Simulation summary

Crystal, Space group, System, Functional, Remark, Result
beta-TaON, P21/c, -, r2SCAN, -, distance to the convex hull 0.0 meV/atom; cohesion energy 7.37 eV atom⁻¹; theoretical density 10.95 g/cc; ΔHf (incl. SOC) -2.173 eV atom⁻¹
W2SeS3, Pm, "Se-on-W antisite defect, site 1a: 0 0 0", DD-RSH-CAM, -, (0/1+) CTL above the VBM 0.01 eV; (0/1+) CTL below the CBM 1.55 eV; (1−/0) CTL above the VBM 0.83 eV; (1−/0) CTL below the CBM 0.73 eV; (2−/1−) CTL above the VBM 1.41 eV; (2−/1−) CTL below the CBM 0.15 eV
YCo2AsN, Cmcm, "(100) facet, top layer YCo2AsN, then YCo2AsN", r2SCAN, -, electron work function 4.14 eV
NiFeTe2, P-4m2, -, r2SCAN+rVV10, -, energy cost of exfoliation per unit area (ΔE_exf) 25.6 meV/Å²; exfoliation energy per atom 92 meV/atom; Fermi-level DOS of the isolated layer 0.60 per eV per atom; monolayer work function 4.74 eV; M_tot (monolayer) 0.70 μB per formula unit
Pb2ZrTiO6, Cm, "(010) surface, ending in half a plane of O over Pb2ZrTiO2, from the bulk band edges", HSE06, -, E_vac − E_VBM 6.74 eV
Ca6HfO8, Fm-3m, interstitial H atom, r2SCAN with HSE06 band edges, -, (1−/1+) CTL above the VBM 4.14 eV; (1−/1+) CTL below the CBM 1.70 eV
Ba8ZrTi7O24, I4mm, "(100) facet, top layer Ba8O8, then ZrTi7O16, from the bulk band edges", HSE06, -, E_vac − E_CBM 0.38 eV
Ba2P7Cl, P21/m, "(100) facet, top layer Cl, then Ba and 2 P", r2SCAN+rVV10, -, ESS − EV (filled surface states) 0.11 eV; mean of the two principal surface stresses (tension positive) -0.1 N/m
VTeS, P3m1, -, r2SCAN+rVV10, -, density of states at the Fermi energy including spin-orbit interaction 0.31 per eV per atom
Y3CuGeS7, P63, Sb dopant on a Ge site, r2SCAN with HSE06 band edges, -, PL band width W(300 K) for hole capture by the 0 state 0.40 eV
In2Si2O7 (indium disilicate), C2/m, "vacancy-mediated In self-diffusion, ion charge: 3, path: the easiest", r2SCAN on a learned potential's paths, -, migration barrier 2.03 eV
MgCuP, Pnma, "C dopant on a P site, in the growth regime where the defect forms most readily", r2SCAN with HSE06 band edges, -, defect formation energy with EF halfway between the VBM and CBM 2.92 eV
AuCu3-type lanthanum tristannide, -, "(111) facet, top layer LaSn3, then LaSn3", r2SCAN, -, electron work function 3.61 eV
CaF2-type nickel disilicide, -, La in dilute solid solution, r2SCAN, it replaces Si, E_sol at the solubility limit 5.21 eV; ΔV on adding the solute 26.3 Å³ per solute atom
RbBaScSi3O9, P21/c, "F dopant on an O site, Wyck. 4e, frac. coords [0.1, 0.71, 0.0]", r2SCAN with HSE06 band edges, -, (1−/1+) CTL above the VBM 5.13 eV; (1−/1+) CTL below the CBM 1.38 eV
rhombohedral lithium niobate, R3c, Ce dopant on a Li site, HSE06, further charges may be stable, 0–0 transition energy for hole capture starting from charge state +2 2.88 eV; E_rel (h⁺ capture at q = +2) 0.97 eV; average phonon energy ⟨ħω⟩ for hole trapping at a defect of charge +2 69 meV; lower bound on the electron–phonon coupling strength (Huang–Rhys S) for hole capture at defect charge +2 14.1; classical NMP hole-capture barrier (initial charge state +2) 0.94 eV; peak emission energy Eem for hole capture at charge +2 (if radiative) 1.91 eV